First-principles data

crystal	symmetry	functional	result
BaNiCuSi	P3̄m1, trigonal	r²SCAN	mean Bader basin volume (Ba) 28.5 Å³; mean Bader basin volume (Ni) 16.4 Å³; mean Bader basin volume (Cu) 16.2 Å³; mean Bader basin volume (Si) 20.7 Å³
Sc₄Pd₂Pt	R3̄m, rhombohedral	r²SCAN	permittivity at 633 nm (ε1) -4.7; permittivity at 633 nm (ε2) 12